Cs3HgMn2Cl9 (R-3m) | r2SCAN+U+rVV10 | largest magnetic moment from the spin density integrated over an atomic sphere: 4.47 μ_B
Na2Ca3Cl8 (C2/m, monoclinic) | r2SCAN + spin-orbit coupling | r2SCAN band gap with spin-orbit coupling: 6.23 eV